Computed values

compound	symmetry	system	method	remark	result
Pb2TiSnO6	P4/mmm	-	r2SCAN+rVV10	doubtful: it includes the strain energy of another functional's geometry	energy of formation -2.16 eV per atom
TiNbN2	P4/mmm, tetragonal	biaxially strained by +0.8% in the (110) plane	PBEsol	-	volume 10.1 Å³ per atom
YSc2P3	P4/mmm, tetragonal	-	PET-MAD-S 1.6 (machine-learned potential)	without LO-TO splitting	top optical phonon 349 cm⁻¹
HgSWO6	P-42_1m, tetragonal	-	rev-vdW-DF2	-	volume 13.9 Å³ per atom
In4V2O7	P-3m1, trigonal	-	PET-MAD-S 1.6 (machine-learned potential)	-	volume 17.6 Å³ per atom
VWSe4	-	free-standing 2D crystal	LDA	doubtful	work function 5.53 eV
FeCoB2	Pmn2_1, orthorhombic	-	PBE	-	net moment 0.28 μB per atom
Ge4SSe2Te	Pm, monoclinic	+3% uniaxial strain parallel to [010]	LDA	-	mean electron mass 0.20 electron masses
MgCd2ZnO4	R3m, rhombohedral	-	SevenNet-0 (machine-learned potential)	-	energy of formation -1.50 eV per atom
Pb2O3 (lead sesquioxide)	Cmcm, orthorhombic	-	PBEsol	-	longest distance from Pb to its first shell of neighbours 2.887 Å
BiVS4	P-6m2, hexagonal	ε = +2.4% along [1-100], all other strain components zero	LDA	-	net moment 0.10 μB per atom
MnFe7B4	Cmm2, orthorhombic	-	vdW-DF-cx	doubtful: it includes the strain energy of another functional's geometry	energy of formation -0.39 eV per atom